## In3Ga2AsP4 in R3m
GGA-PBEsol results
volume: 23.8 Å³/atom

## GeSi2 in I-4m2, -1.2% strain applied along the [001] axis
GFN1-xTB (tight binding) results
volume: 22.7 Å³/atom

## Be5Zr intermetallic in P6/mmm
SevenNet-l3i5 (machine-learned potential) results
volume: 10.4 Å³/atom

## Na2ScMnSe4 in P2/m
PET-OMat-S (machine-learned potential) results
volume: 22.6 Å³/atom

## Mg2Cd5STe6 in R3m
GGA-PBEsol results
volume: 32.4 Å³/atom

## Rh2CuNi3 intermetallic in Cmmm
PET-OMat-S (machine-learned potential) results
volume: 12.2 Å³/atom

## SnGe12Si3 in P3m1
r2SCAN meta-GGA results
volume: 22.9 Å³/atom

## LaYV2O8 (lanthanum yttrium vanadium oxide) in I-4m2, at a pressure of 6 GPa
r2SCAN+SOC results
volume: 13.6 Å³/atom